Calculated properties

r²SCAN run on 2H-tungsten disulfide (No. 194), pair made of a substitutional carbon impurity at the sulfur site and a tungsten vacancy, polytype 2H, measured unit-cell dimensions, charge q = 0 finished: S Bader charge (one atom, 1.5 Å from the defect center) = -0.19 e, S Bader charge (one atom, 2.2 Å from the defect center) = -0.68 e, Bader charge of one S atom 2.5 Å from the defect center (lower value of the 2 types at that distance) = -0.65 e, Bader charge of one S atom 2.5 Å from the defect center (higher value of the 2 types at that distance) = -0.22 e, S Bader charge (one atom, 2.8 Å from the defect center) = -0.21 e, mean Bader charge per atom for 2 W atoms lying 3.0 Å from the defect center = 1.27 e
r2SCAN (VASP) run on indium arsenide (No. 216), S_As at the ISF on the (111) plane, charge state +1 finished: Bader charge of S at the site nearest the fault plane = -0.9 e, minimum S–In separation for the site nearest the fault plane = 2.689 Å, S off-site displacement (site nearest the fault plane) = 0.00 Å, QTAIM charge of S at a site remote from the fault = -0.9 e, smallest sulfur–indium separation well away from the fault = 2.691 Å, off-site shift Δr(S) at a site remote from the fault = 0.00 Å
r2SCAN on r2SCAN+rVV10 geometries run on adsorbate-free Mo(110), S atom (bonded to 2 H, and to 2 Mo of the surface) of intact adsorbed H2S, θ = 0.89 nm⁻² (remark: at best metastable, as a reacted form is lower) finished: S Bader charge (ground state) = -0.22 e, Bader charge of S with the core hole (hole charge included) = -0.41 e, screening electrons gained by the adsorbate with the core hole (Bader count, which overstates charge transfer) = 0.80
r²SCAN run on ruthenium monosilicide (No. 221), V_Ru–S complex, S adjacent to 6 Si and 2 Ru finished: q_Bader(S) = -1.29 e, sulfur atomic volume V from Bader partitioning = 15.5 Å3
r2SCAN on r2SCAN+rVV10 geometries run on 2×1-reconstructed Si(100) slab with both atoms of every dimer singly H-terminated, S atom (in F2S; bonded to 2 F, and to 2 Si of the surface) of reacted SF4 (split into F2S (on Si) and 2 × F (on Si)), θ = 0.85 nm⁻² (remark: other products may be lower; less sure, as electrons probably drifted into a level that the hole pulls down) finished: Bader charge of S with the core hole (hole charge included) = 0.07 e, screening electrons gained by the adsorbate with the core hole (Bader count, which overstates charge transfer) = 0.54
r2SCAN on r2SCAN+rVV10 geometries run on adsorbate-free β-Si3N4(0001), S atom (bonded to H and C, and to Si of the surface) of intact adsorbed EtSH, θ = 0.67 nm⁻² (remark: the surface is metastable, as it has a lower form; at best metastable, as a reacted form is lower) finished: S Bader charge (ground state) = -0.09 e, Bader charge of S with the core hole (hole charge included) = -0.13 e, screening electrons gained by the adsorbate with the core hole (Bader count, which overstates charge transfer) = 0.29
r²SCAN run on aluminum (No. 225), brittle cleavage along a (111) sheet of S solutes occupying Al lattice sites, 3.63 S atoms/nm² (1 per 4 primitive surface cells), charge-neutral supercell, cleaved between atomic layers 2.30 Å apart, S on the relaxed cleavage surface finished: q_Bader(S) = -1.59 e, d_min(S-Al) = 2.297 Å, vertical position of S with respect to the outermost host atom (positive outward) = 0.87 Å
r²SCAN run on Ir (Fm-3m), S on Ir's site at the top of the slip by 1/6[11-2] on (111) finished: Bader charge of S at the site nearest the fault plane = -0.20 e, d_NN(S), site closest to fault plane = 2.278 Å, QTAIM charge of S at a site remote from the fault = -0.19 e, S nearest-neighbour distance far from the fault plane = 2.336 Å, ΔV_rel at a site remote from the fault plane = 2.4 Å3
r²SCAN run on silicon carbide (No. 216), S substituting for C at an extrinsic stacking fault (ESF) on (111), charge state 0 (remark: the charge may not stay on the guest) finished: Bader charge of S at the site nearest the fault plane = -1.66 e, d_NN(S), site closest to fault plane = 2.202 Å, QTAIM charge of S at a site remote from the fault = -1.68 e, S nearest-neighbour distance far from the fault plane = 2.19 Å, ΔV_rel at a site remote from the fault plane = 9.2 Å3
r²SCAN run on 2H-molybdenum disulfide (No. 194), hydrogen in an interstitial position, polytype 2H, measured unit-cell dimensions, charge q = -1 finished: S Bader charge (one atom, 1.4 Å from the defect center) = -0.43 e, mean Bader charge per atom for 2 S atoms lying 2.4 Å from the defect center = -0.63 e, mean Bader charge per atom for 2 S atoms lying 2.6 Å from the defect center = -0.63 e, mean Bader charge per atom for 2 Mo atoms lying 3.0 Å from the defect center = 1.21 e, S Bader charge (one atom, 3.1 Å from the defect center) = -0.63 e, Mo Bader charge (one atom, 3.5 Å from the defect center) = 1.23 e
r2SCAN (VASP) run on aluminum phosphide (No. 216), S_P at the ISF on the (111) plane, charge state +1 finished: Bader charge of S at the site nearest the fault plane = -1.6 e, minimum S–Al separation for the site nearest the fault plane = 2.439 Å, S off-site displacement (site nearest the fault plane) = 0.00 Å, QTAIM charge of S at a site remote from the fault = -1.6 e, smallest sulfur–aluminum separation well away from the fault = 2.437 Å, off-site shift Δr(S) at a site remote from the fault = 0.00 Å
r²SCAN run on α-quartz silica, pair made of a substitutional sulfur impurity at the oxygen site and a substitutional zirconium impurity at the silicon site, charge 0, atom: S with 1 Si at 2.05 Å and 1 Zr at 2.40 Å, part of the defect finished: net Bader charge on S in the ground state = -1.24 e
r2SCAN on r2SCAN+rVV10 geometries run on adsorbate-free Rh(111), S atom (in C2H5S; bonded to C, and to 3 Rh of the surface) of reacted EtSH (split into C2H5S (on Rh) and H (on Rh)), θ = 1.01 nm⁻² (remark: other products may be lower) finished: S Bader charge (ground state) = -0.16 e, Bader charge of S with the core hole (hole charge included) = -0.28 e, screening electrons gained by the adsorbate with the core hole (Bader count, which overstates charge transfer) = 0.98
r²SCAN run on cubic indium oxide, substitutional sulfur impurity at the oxygen site, charge +2, atom: S with 1 O at 1.68 Å and 3 In at 2.37 to 2.63 Å, part of the defect finished: net Bader charge on S in the ground state = -0.06 e
r2SCAN on r2SCAN+rVV10 geometries run on Ru(0001), with a quarter layer of O in hcp hollows (2×2), S atom (in F3S, which has no bond to the surface; bonded to 3 F) of reacted SF6 (split into F3S (with no bond to the surface) and 3 × F (on Ru)), coverage 0.99 per nm² (remark: other products may be lower) finished: S Bader charge (ground state) = 2.63 e
r2SCAN on r2SCAN+rVV10 geometries run on clean C54-TiSi2(001), S atom (bonded to 2 C, and to Ti of the surface) of intact adsorbed thiophene, θ = 0.64 nm⁻² (remark: the thin slab distorts; the surface is metastable, as it has a lower form) finished: S Bader charge (ground state) = -0.13 e, Bader charge of S with the core hole (hole charge included) = -0.17 e, screening electrons gained by the adsorbate with the core hole (Bader count, which overstates charge transfer) = 0.73